Si grain-boundary diffusion in fcc Ir along the Σ5 (310)[001] symmetric tilt boundary
functional: r2SCAN
remark: this method missed its lab check
E$_{m}$ of the Si–vacancy complex on Ir sites, ∥ [001]: 1.52 eV
E$_{m}$ of the Si–vacancy complex on Ir sites, ∥ [1$\bar{3}$0]: 1.74 eV
barrier to silicon migration by an interstitial or interstitialcy mechanism along [001]: 2.02 eV
barrier to silicon migration by an interstitial or interstitialcy mechanism along [1$\bar{3}$0]: 2.15 eV